Computed values

formula & symmetry & system & functional & remark & result \\
\hline
diffusion of the pair of substitutional S and a vacancy on Al sites along the Σ5 (310)[001] symmetric tilt grain boundary in θ-CuAl2 & - & - & r2SCAN & not checked against measurements & migration barrier (along [001]) 1.51 eV \\
diffusion of the interstitial Cu along the Σ11 (113)[1-10] symmetric tilt grain boundary in rock-salt TiN & - & - & RPBE & not checked against measurements; a path might leave an antisite behind & migration barrier (along [33-2]) 2.74 eV; migration barrier in the easiest direction minus the bulk's -0.42 eV; migration barrier in the easiest direction minus the bulk's, plus the segregation energy -7.31 eV \\
CoSi2 & Fm-3m & Ir migration by the interstitial mechanism & PBEsol on r2SCAN geometries & not checked against measurements & migration barrier (in all three dimensions) 2.99 eV; solution energy at the highest saddle (against bulk Ir) 2.31 eV \\
WSi₂ (tungsten silicide) & I4/mmm & vacancy-mediated migration of Nb, W-site substitutional–vacancy pair, vacancy also on the W site & RPBE on r2SCAN geometries & not checked against measurements; a structure wasn't relaxed in its final electronic state; an upper bound; activation energies built on it missed their lab check & migration barrier (within the (001) plane) 6.50 eV; upper bound on the migration barrier (in all three dimensions) 9.26 eV; top of the highest hop in which the guest moves (above the lowest guest-vacancy pair) 5.95 eV \\
TiSi₂ (titanium silicide) & Cmcm & vacancy-mediated migration of Rh, replacing silicon, paired with a silicon vacancy, with a < c < b & PBEsol on r2SCAN geometries & not checked against measurements; activation energies built on it missed their lab check & migration barrier (within the (010) plane) 1.16 eV; upper bound on the migration barrier (in all three dimensions) 2.50 eV; top of the highest hop in which the guest moves (above the lowest guest-vacancy pair) 1.16 eV \\
CaF₂ (calcium fluoride) & Fm3̄m & Mg diffusing interstitially, path: the lowest for long-range travel, charge +2 & PBEsol & not checked against measurements & migration barrier 2.06 eV \\
RhSi (rhodium silicide) & Pnma & vacancy-mediated migration of Sn, Si-site species + V_Si pair, cell setting with b < a < c & r2SCAN & not checked against measurements; activation energies built on it missed their lab check & migration barrier (along [010]) 1.42 eV; upper bound on the migration barrier (in all three dimensions) 2.63 eV; top of the highest hop in which the guest moves (above the lowest guest-vacancy pair) 1.40 eV \\
the Si vacancy on Si-terminated ThSi2-type LaSi2(001) & - & ideal cut, lowest-energy termination & PBEsol & the same calculation in r2SCAN missed its lab check on pure metals' adatoms; its lowest form is 2 × Si vacancy plus Si adatom; this ideal face wouldn't be stable in equilibrium & migration barrier (along the slower of two perpendicular surface axes) 1.38 eV; migration barrier counted from the lowest metastable state on its path (along the slower of two perpendicular surface axes) 1.08 eV; migration barrier (along the faster of two perpendicular surface axes) 1.34 eV; migration barrier counted from the lowest metastable state on its path (along the faster of two perpendicular surface axes) 1.04 eV \\
Ru-Al compound Ru₂Al₃ & I4/mmm & vacancy-mediated migration of Ta, begun from Ta on an Ru site and an Ru vacancy, lowest pair configuration with Ta relocated to an Al site & RPBE on r2SCAN geometries & not checked against measurements; an upper bound; activation energies built on it missed their lab check & migration barrier (within the (001) plane) 3.10 eV; upper bound on the migration barrier (in all three dimensions) 8.46 eV; top of the highest hop in which the guest moves (above the lowest guest-vacancy pair) 1.97 eV \\
diffusion of the interstitial O along the coincidence interface of Al3Sc(111) with Ru(0001) & - & 3:13 surface cells in registry, relative rotation 16.1°, ruthenium strained by 2.7% and 2.7% & r2SCAN & this method missed its lab check; an idealized interface & migration barrier (along [10-1]) 0.57 eV; migration barrier (along [-12-1]) 0.57 eV; migration barrier in the easiest direction minus the bulk's -0.02 eV; migration barrier in the easiest direction minus the bulk's, plus the segregation energy -0.59 eV \\
Rh-Al compound RhAl & Pm3̄m & vacancy-mediated migration of Zr, Rh-site substitutional–vacancy pair, vacancy also on the Rh site & PBEsol on r2SCAN geometries & not checked against measurements; an upper bound; activation energies built on it missed their lab check & migration barrier (in all three dimensions) 3.74 eV; top of the highest hop in which the guest moves (above the lowest guest-vacancy pair) 2.06 eV \\
hafnon (HfO₄Si) & - & In diffusing interstitially, path: the lowest for long-range travel along one line, charge +1 & r2SCAN & not checked against measurements & migration barrier 0.18 eV \\
VN (vanadium nitride) & P6̄m2 & vacancy-mediated migration of Li, replacing vanadium, with a vanadium-site vacancy as its partner & RPBE on r2SCAN geometries & not checked against measurements; a structure wasn't relaxed in its final electronic state; activation energies built on it missed their lab check & migration barrier (within the (001) plane) 2.06 eV; upper bound on the migration barrier (in all three dimensions) 3.04 eV; top of the highest hop in which the guest moves (above the lowest guest-vacancy pair) 0.46 eV \\
Pt-Al compound PtAl₂ & Fm3̄m & vacancy-mediated migration of vanadium, Al-site substitutional–vacancy pair, vacancy also on the Al site & r2SCAN & not checked against measurements; activation energies built on it missed their lab check & migration barrier (in all three dimensions) 1.12 eV; top of the highest hop in which the guest moves (above the lowest guest-vacancy pair) 0.95 eV \\
NiSi₂ (nickel silicide) & Fm3̄m & Mo diffusing interstitially & RPBE on r2SCAN geometries & not checked against measurements; a lower path may be missing & migration barrier (in all three dimensions) 4.95 eV; solution energy at the highest saddle (against bulk Mo) 4.98 eV \\
Ir-Al compound IrAl & Pm3̄m & vacancy-mediated migration of Si, Ir-site substitutional–vacancy pair, vacancy also on the Ir site & PBEsol on r2SCAN geometries & not checked against measurements; an upper bound; activation energies built on it missed their lab check & migration barrier (in all three dimensions) 3.79 eV; top of the highest hop in which the guest moves (above the lowest guest-vacancy pair) 0.85 eV \\